amorphous InGaZnO4 of low density (5.24 g/cm³), O atom (bonded to 2 In and 1 Ga; 3.08 Å from the defect) at an O vacancy holding two H (charge 0; as two H on metals; the missing O was bonded to 2 In and 1 Ga; nearest metals Ga at 1.8 Å, In at 2.3 Å, In at 2.4 Å, Ga at 3.2 Å and Ga at 3.4 Å) by r2SCAN meta-GGA (remark: not checked against measurements; a learned potential made the glass; with the core hole its sign may differ) -> initial-state chemical shift of the O 1s binding energy from its mean in the defect-free film -0.15 eV, initial-state oxygen 1s core-electron binding energy minus that of the same atom without the defect 0.26 eV